First-principles data

With rev-vdW-DF2, we obtain for monoclinic ReWMoS5Te (Cm, monoclinic) (remark: doubtful: it includes the strain energy of another functional's geometry) an energy of mixing from Mo2ReS5Te and W2ReS5Te in the Cm structure of -6.980 meV/atom.